Calculated properties

B2GP-PLYP-D3(BJ)//ωB97X-D3(BJ) gives the gas-phase dissociation MoCpF2 → MoF2 + Cp (remark: not checked against measurements; a ground state's spin is unsure) a bond dissociation energy at 0 K of 3.70 eV. r²SCAN-D4//ωB97X-D3(BJ) gives gas-phase SiCl₂ fragmenting into SiCl and atomic chlorine (remark: not checked against measurements) a bond dissociation energy at 0 K of 4.43 eV. PBE0-D3(BJ)//ωB97X-D3(BJ) predicts that the gas-phase dissociation Hf(tBu)(OMe)3 → Hf(OMe)3 + tBu (remark: not checked against measurements) has a bond dissociation energy at 0 K of 2.73 eV. CCSD(T)//ωB97X-D3(BJ) predicts that the gas-phase dissociation SnMe2(OH)2 → SnMe2(OH) + OH (remark: not checked against measurements) has a bond dissociation energy at 0 K of 4.15 eV. CCSD(T)//ωB97X-D3(BJ) gives the unimolecular gas-phase decomposition of Ge(SiH₃) to Ge + SiH₃ (remark: not checked against measurements; an atom's spin-orbit lowering may be too small) a bond dissociation energy at 0 K of 2.30 eV. ωB97M-V//ωB97X-D3(BJ) gives the gas-phase dissociation SiF3(StBu) → SiF3 + StBu (remark: not checked against measurements) a bond dissociation energy at 0 K of 4.14 eV. B2GP-PLYP-D3(BJ)//ωB97X-D3(BJ) predicts that the gas-phase dissociation C5Me5 → C9H12 (SMILES CC1=C(C)C(C)=C(C)[C]1) + CH3 (parent molecule: pentamethylcyclopentadienyl radical) (remark: not checked against measurements) has a bond dissociation energy at 0 K of 4.45 eV. PBE0-D3(BJ)//ωB97X-D3(BJ) predicts that gas-phase MnO₂F fragmenting into MnO₂ and atomic fluorine (remark: not checked against measurements; a ground state's spin is unsure) has a bond dissociation energy at 0 K of 4.20 eV. PBE0-D3(BJ)//ωB97X-D3(BJ) gives the gas-phase dissociation VO(OiPr)3 → V(OiPr)3 + O (remark: not checked against measurements) a bond dissociation energy at 0 K of 5.93 eV. ωB97M-V//ωB97X-D3(BJ) gives the gas-phase dissociation AlMe2(NMe2) → AlMe(NMe2) + CH3 (remark: not checked against measurements) a bond dissociation energy at 0 K of 3.70 eV. CCSD(T)//ωB97X-D3(BJ) gives the gas-phase dissociation SeMe2 → SeMe + CH3 (remark: not checked against measurements) a bond dissociation energy at 0 K of 2.62 eV. ωB97M-V//ωB97X-D3(BJ) gives the gas-phase dissociation GaMe2(acac) → GaMe(acac) + CH3 (acac: acetylacetonato) (remark: not checked against measurements) a bond dissociation energy at 0 K of 3.38 eV. r²SCAN-D4//ωB97X-D3(BJ) predicts that the gas-phase dissociation AlCl(OMe) → Al(OMe) + Cl (remark: not checked against measurements) has a bond dissociation energy at 0 K of 3.27 eV. CCSD(T)//ωB97X-D3(BJ) gives the gas-phase dissociation AlCl2(OMe) → AlCl(OMe) + Cl (remark: not checked against measurements) a bond dissociation energy at 0 K of 5.04 eV. ωB97M-V//ωB97X-D3(BJ) gives the gas-phase dissociation AlH2Me → AlHMe + H (remark: not checked against measurements) a bond dissociation energy at 0 K of 3.67 eV. B2GP-PLYP-D3(BJ)//ωB97X-D3(BJ) gives the loss of NH₂ from Te(NH₂)₂ to give Te(NH₂) in the gas phase (remark: not checked against measurements) a bond dissociation energy at 0 K of 2.25 eV. PBE0-D3(BJ)//ωB97X-D3(BJ) predicts that the gas-phase dissociation GeMeEt → GeEt + CH3 (remark: not checked against measurements) has a bond dissociation energy at 0 K of 2.67 eV. ωB97M-V//ωB97X-D3(BJ) predicts that gas-phase SF₂Br fragmenting into SF₂ and atomic bromine (remark: not checked against measurements) has a bond dissociation energy at 0 K of 0.44 eV. r²SCAN-D4//ωB97X-D3(BJ) gives the gas-phase dissociation In(allyl)Me → InMe + allyl (remark: not checked against measurements) a bond dissociation energy at 0 K of 0.51 eV. CCSD(T)//ωB97X-D3(BJ) gives gas-phase NbFCl₃ fragmenting into NbFCl₂ and atomic chlorine (remark: not checked against measurements) a bond dissociation energy at 0 K of 4.02 eV. B2GP-PLYP-D3(BJ)//ωB97X-D3(BJ) gives gas-phase (CF₃CO)₂O fragmenting into CF₃C(O)OC(O)CF₂ and atomic fluorine (parent molecule: trifluoroacetic anhydride) (remark: not checked against measurements) a bond dissociation energy at 0 K of 4.86 eV. ωB97M-V//ωB97X-D3(BJ) gives the gas-phase dissociation BMe3(AsH3) → BMe2(AsH3) + CH3 (remark: not checked against measurements) a bond dissociation energy at 0 K of 4.11 eV. ωB97M-V//ωB97X-D3(BJ) predicts that the gas-phase dissociation AlMe3(NHMe2) → AlMe2(NHMe2) + CH3 (remark: not checked against measurements) has a bond dissociation energy at 0 K of 3.83 eV. ωB97M-V//ωB97X-D3(BJ) gives gas-phase WH₂F₃ fragmenting into WH₂F₂ and atomic fluorine (remark: not checked against measurements; a ground state's spin is unsure) a bond dissociation energy at 0 K of 4.70 eV. r²SCAN-D4//ωB97X-D3(BJ) gives the gas-phase dissociation PMe2(OSiMe3) → PMe(OSiMe3) + CH3 (remark: not checked against measurements) a bond dissociation energy at 0 K of 2.78 eV. ωB97M-V//ωB97X-D3(BJ) predicts that the gas-phase dissociation HfCp2Cl2 → HfCpCl2 + Cp (remark: not checked against measurements) has a bond dissociation energy at 0 K of 4.01 eV. ωB97M-V//ωB97X-D3(BJ) gives the gas-phase dissociation HfMeCl3 → HfMeCl2 + Cl (remark: not checked against measurements) a bond dissociation energy at 0 K of 5.42 eV. ωB97M-V//ωB97X-D3(BJ) gives the gas-phase dissociation InH2(OiPr) → InH(OiPr) + H (remark: not checked against measurements) a bond dissociation energy at 0 K of 2.97 eV. ωB97M-V//ωB97X-D3(BJ) gives the gas-phase dissociation Ir(CO)(N2) → Ir(N2) + CO (remark: not checked against measurements) a bond dissociation energy at 0 K of 2.74 eV. r²SCAN-D4//ωB97X-D3(BJ) gives gas-phase SiH₂I₂ fragmenting into SiHI₂ and atomic hydrogen (remark: not checked against measurements) a bond dissociation energy at 0 K of 3.47 eV. B2GP-PLYP-D3(BJ)//ωB97X-D3(BJ) predicts that the gas-phase dissociation Ti(NMe2)(OH) → Ti(NMe2) + OH (remark: not checked against measurements; a ground state's spin is unsure) has a bond dissociation energy at 0 K of 5.31 eV. ωB97M-V//ωB97X-D3(BJ) gives the gas-phase dissociation Ta(CH2Ph)Cl4 → Ta(CH2Ph)Cl3 + Cl (remark: not checked against measurements) a bond dissociation energy at 0 K of 3.70 eV.